Calculated properties

BaO₄SrTl₄ [P2/m] | r2SCAN+D4 (remark: doubtful: it includes the strain energy of another functional's geometry) | formation enthalpy: -1.62 eV/atom
Ag₂In₃ [P4/mbm] | LDA (remark: doubtful: it includes the strain energy of another functional's geometry) | formation enthalpy: 0.05 eV/atom
Ga₁₂SSb₆Sn₃Te₂ [Fmm2] | LDA (remark: doubtful: it includes the strain energy of another functional's geometry) | formation enthalpy: -0.12 eV/atom
Cu₅Ni₆Ta [P2/m] | HSE06 (remark: doubtful: it includes the strain energy of another functional's geometry) | formation enthalpy: 0.02 eV/atom
NZn₃Zr₃ [Fd3̄m] | WC (remark: doubtful: it includes the strain energy of another functional's geometry) | formation enthalpy: -0.95 eV/atom
Ag₂FeS₂Se₂Sn [Pc] | PET-OMat-S (machine-learned potential) (remark: not the ground state) | formation enthalpy: -0.23 eV/atom
Ag₂Al₅Ca₂Ga [Amm2] | PET-MAD-S 1.6 (machine-learned potential) | formation enthalpy: -0.34 eV/atom
La2Se3 [R-3c] | PBEsol | formation enthalpy: -1.91 eV/atom; vs measured: La2Se3 (I-43d): formation enthalpy -223 kcal/mol (298 K)